Relaxed structures from a DFT study of an O vacancy near the interface of HfSiO4 on Si(001)

They can include metastable forms and reference structures, such as a clean host or a free molecule. Learned potentials proposed many of the starting structures, and made any amorphous part.

A reaction's end (H5Hf19O87Si123, charge +1), relaxed in r2SCAN:
234
Lattice="10.8885 0 0 0 10.8885 0 -1.2979 0.0441 32.6726" pbc="T T T"
O 1.112 3.997 0.038
O 9.225 1.413 0.095
Si 4.614 5.878 0.312
Si 0.189 5.303 0.458
Si 2.356 8.123 0.456
Si 5.609 10.299 0.481
Si 8.095 2.497 0.616
Si 10.31 0.336 0.703
Si 2.192 2.945 0.717
Si 7.387 8.697 0.661
Si 9.26 4.23 1.697
Si 6.293 6.929 1.729
Si 6.444 1.3 1.768
Si 3.749 4.24 1.846
Si 3.764 9.539 1.781
Si 9.127 9.614 1.927
Si 0.982 1.458 2.022
Si 1.074 6.877 1.972
Si 7.776 5.532 3.022
Si 5.126 2.772 3.102
Si 2.413 0.029 3.183
Si 10.512 8.223 3.224
Si 7.795 0.089 3.298
Si 10.517 2.902 3.263
Si 2.433 5.54 3.325
Si 5.043 8.213 3.26
Si 3.749 1.439 4.524
Si 6.495 4.143 4.477
Si 9.108 6.855 4.516
Si 9.174 1.487 4.599
Si 1.022 4.181 4.633
Si 1.03 9.582 4.56
Si 6.429 9.586 4.608
Si 3.76 6.884 4.682
Si 5.081 0.087 5.937
Si 10.564 0.09 5.908
Si 2.386 2.773 5.932
Si 7.816 2.828 5.94
Si 5.157 5.484 5.926
Si 10.502 5.538 5.927
Si 7.804 8.215 5.937
Si 2.367 8.252 5.978
Si 1.029 1.42 7.314
Si 6.462 1.443 7.286
Si 3.766 4.139 7.276
Si 9.184 4.167 7.32
Si 0.988 6.883 7.297
Si 6.477 6.85 7.331
Si 3.735 9.617 7.33
Si 9.197 9.598 7.26
Si 7.831 0.061 8.624
Si 2.384 5.51 8.618
Si 2.381 0.074 8.703
Si -0.336 2.791 8.67
Si 5.117 2.797 8.655
Si 7.839 5.509 8.709
Si 5.103 8.23 8.676
Si 10.541 8.25 8.654
Si 3.778 1.446 10.027
Si 9.169 1.412 10.011
Si 1.058 4.157 10.013
Si 3.722 6.858 10.024
Si 9.206 6.896 10.04
Si 1.015 9.574 10.044
Si 6.496 9.592 10.025
Si 6.462 4.136 10.055
Si -0.363 0.049 11.369
Si 5.141 0.08 11.379
Si 7.806 2.742 11.409
Si 2.447 2.823 11.382
Si -0.298 5.53 11.365
Si 5.093 5.513 11.396
Si 2.376 8.209 11.417
Si 7.843 8.233 11.418
Si 1.061 1.416 12.631
Si 9.208 4.151 12.66
Si 3.79 9.594 12.713
Si 6.449 1.394 12.844
Si 3.79 4.16 12.824
Si 1.029 6.845 12.819
Si 6.454 6.865 12.76
Si 9.192 9.599 12.799
Si -0.27 2.792 13.935
Si 2.402 0.076 14.007
Si 7.815 5.432 14.044
Si 5.133 8.282 14.136
Si 5.117 2.784 14.243
Si 2.43 5.512 14.203
Si -0.357 8.214 14.164
Si 7.813 10.904 14.213
Si 9.285 1.482 15.31
Si 1.026 4.066 15.426
Si 9.059 6.853 15.43
Si 1.117 9.597 15.413
Si 3.639 1.408 15.512
Si 3.828 6.904 15.546
Si 6.573 4.103 15.589
Si 6.493 9.522 15.685
Si -0.158 0.228 16.624
Si -0.527 5.334 16.587
Si 5.594 5.911 16.72
Si 8.335 2.999 16.82
Si 2.712 8.554 16.823
Si 4.874 10.814 16.829
Si 1.989 2.471 16.898
Si 7.3 7.572 16.893
O 9.331 4.244 17.266
O 0.873 1.304 17.397
O 3.823 9.666 17.541
H 9.952 10.377 17.649
O 0.296 6.21 17.682
O 5.35 0.826 18.124
O 8.208 2.087 18.145
H 5.213 5.563 18.11
O 2.064 8.226 18.299
O 2.367 2.993 18.388
O 7.628 7.556 18.511
Hf 0.587 7.171 19.323
Si 4.79 0.999 19.624
O 3.156 0.645 19.653
O 9.922 8.57 19.804
O -0.301 0.461 19.887
Hf 3.196 9.413 19.879
Hf 8.847 1.744 19.985
Hf 1.525 2.098 19.989
O 9.812 5.886 20.03
O 4.161 7.734 20.086
O -0.124 3.253 20.165
O 7.527 0.398 20.334
O 5.102 2.443 20.253
O 4.34 5.045 20.262
O 1.952 6.251 20.333
Hf 8.254 7.298 20.358
O 1.283 9.221 20.376
O 8.324 3.644 20.528
Si -0.216 9.847 20.541
O 5.216 10.534 20.487
Si 3.525 6.372 20.734
Si 9.726 4.393 20.751
Si 4.248 3.619 21.02
O 2.711 3.159 21.112
O 7.617 8.987 21.29
Si 6.636 10.355 21.447
O 7.057 6.245 21.678
O 1.409 0.951 21.945
O 3.19 9.746 22.082
O -0.606 9.904 22.111
O 9.344 1.662 22.182
O -0.881 4.734 22.32
O 3.644 6.582 22.318
O 9.309 7.36 22.382
O 4.927 3.882 22.505
O 5.756 9.225 22.631
Si 2.699 0.282 22.747
O 6.937 0.519 22.692
O 3.892 1.318 22.953
Si 8.019 1.628 23.178
Si 9.684 6.029 23.245
Hf 7.366 7.997 23.206
Hf -0.151 0.394 23.343
Hf 6.558 5.058 23.322
Hf 4.145 8.185 23.339
O 7.246 3.028 23.444
O 5.759 6.948 23.919
O 8.269 5.854 24.064
O 2.103 7.969 24.053
O 1.893 10.874 24.144
Hf 4.755 2.61 24.178
O 0.052 6.179 24.23
O 8.908 0.947 24.415
O 7.893 9.062 24.739
Si 1.379 6.776 24.905
O -0.184 9.996 25.008
O 5.786 1.194 25.06
O 5.698 4.387 25.192
O 2.474 5.609 25.197
O 4.003 9.161 25.238
O 3.184 3.075 25.314
Hf 1.785 9.386 25.738
Hf 8.909 10.274 25.823
Si 2.639 4.33 26.175
O 1.033 7.628 26.243
Si 5.984 1.045 26.628
Si 4.601 9.216 26.75
O 1.189 4.152 26.924
O 7.524 0.633 27.022
O -0.937 1.111 26.993
O 5.778 8.145 27.098
O 5.127 10.687 27.148
Hf 5.79 4.401 27.2
O 5.724 2.469 27.305
O 1.269 10.466 27.345
O 3.682 4.608 27.426
O 9.078 9.214 27.53
O 3.276 8.996 27.64
O 7.702 4.72 27.76
Si 0.286 0.647 27.896
O 1.178 1.911 28.455
Hf 8.56 1.176 28.669
O 5.249 6.16 28.7
Si 5.913 7.636 28.654
O 9.578 3.111 28.846
Hf 0.681 4.018 28.756
Si 8.714 4.555 29.006
O 7.51 7.604 29.049
Si 8.652 8.749 28.985
O 3.585 0.776 29.111
O -0.819 5.495 29.11
O -0.569 0.213 29.262
O 5.331 3.77 29.512
Si 2.365 1.634 29.635
O 1.71 5.635 29.572
O 5.144 8.665 29.626
O 7.918 10.155 29.612
Hf 3.753 5 29.662
Hf 3.446 9.719 29.709
O 7.21 1.962 29.798
O 2.478 3.252 29.889
O -0.931 8.437 29.925
O 1.708 8.693 30.133
H 7.097 10.064 30.118
O 7.8 4.44 30.348
Si 6.593 3.321 30.421
Hf 0.413 6.933 30.529
O 1.614 0.633 30.679
Hf 0.282 10.043 30.881
O 3.925 5.444 31.54
O 3.934 10.276 31.564
O -0.944 6.201 31.733
O 6.09 3.139 31.928
H 6.531 8.384 31.951
O -1.081 10.666 32.09
H 1.592 2.309 32.279
O 1.995 6.866 32.405
